DFT results

Sc4AlN5 (Immm), (010) surface, 4.4 Å film
functional: HSE03
ionization potential: 3.95 eV

lautite (CuAsS), (010) surface plane, thickness t = 5.6 Å
functional: WC
ionization potential: 4.90 eV

In3PSb2 (P3m1), (11-20) surface, 4.5 Å film
functional: PBE
ionization potential: 5.00 eV

Ge1 Se6 Sn2 (R$\bar{3}$), 2D sheet, 1-layer
functional: LDA
ionization potential: 6.03 eV

cubic gallium antimonide(110), thickness t = 6.5 Å
functional: LAK
ionization potential: 4.63 eV
experiment: ionisation energy 4.76 eV (single crystal, (110) face, photoelectric threshold)

Pt1 S4 Sn1, 2D sheet
functional: PBEsol
ionization potential: 6.12 eV

Al2 As1 Ga1 P2(11$\bar{2}$0) (P3m1), thickness t = 3.9 Å
functional: PBE
ionization potential: 5.74 eV

SnPb3S2Se2, sheet
functional: PBE
remark: doubtful
ionization potential: 4.42 eV

titanium orthosilicate(100) (Cmmm), thickness t = 9.5 Å
functional: PBE
ionization potential: 7.45 eV

Ga1 In2 Se3 (P1), 2D sheet, N = 2 layers
functional: r²SCAN
ionization potential: 5.83 eV

Al1 As1 Ga1 N1(11$\bar{2}$0) (R3m), thickness t = 5.3 Å
functional: PW91
ionization potential: 4.87 eV

Pt1 S1 Sn1(001) (P2$_{1}$3), thickness t = 6.1 Å
functional: PBEsol
ionization potential: 5.45 eV

chalcopyrite AgGaSe2 (I-42d), (110) surface, 8.6 Å film
functional: PBE
ionization potential: 5.67 eV

cadmium telluride, (110) surface slab, ~9 Å thick
functional: PBEsol
ionization potential: 5.28 eV

As1 Ge1 P1 Zn1(11$\bar{2}$0) (R3m), thickness t = 8.0 Å
functional: PBE
ionization potential: 4.93 eV

Ge1 Si2(11$\bar{2}$0) (P$\bar{3}$m1), slab thickness 5.8 Å, H-passivated
functional: HSE06@PBE
ionization potential: 5.16 eV